Simulation summary

Al2RuO5 in C2/c
functional: DFT-r2SCAN
mass per unit volume: 5.29 g/cm^3
signed distance to the hull of all other phases (positive above): 58 meV atom⁻¹
crystal binding energy relative to isolated atoms: 5.92 eV atom⁻¹

Na<sub>2</sub>Se<sub>2</sub>O<sub>7</sub> in P-1, (011) surface
functional: DFT-r2SCAN
surface energy γ: 0.2 J/m2